First-principles data

HSE06 gives MoO3 in Cmcm (-2% uniaxial strain along [100]) a calculated band gap of 1.08 eV. As measured, unstrained MoO3 (Pnma) has an optical gap of 3.1 eV (commercial sample, approximate, optical absorption edge).

DSH predicts that Ba2GeO2S2 in P21/m has a calculated band gap of 4.92 eV.

PBEsol+DMFT gives NbMoCo10 in P312, #149 (at 1.5 GPa) a calculated band gap of 0.00 eV.

PBEsol+DMFT gives La2Cr2CSi2 in I4/mmm, #139 a calculated band gap of 0.00 eV.

HSE12 gives TiCuGa2 in Cmcm, #63 (on the lattice of ScCuGa2) a calculated band gap of 0.00 eV.

mBEEF predicts that Ca3Ga4Pb2 in C2/m has a calculated band gap of 0.00 eV.

TASK predicts that H3Se2 in P1, #1 (at 4 GPa) has a calculated band gap of 2.57 eV.

PBEsol predicts that Ba4Pt in Pm-3m, #221 (-0.75% biaxial strain in the (001) plane) has a calculated band gap of 0.00 eV.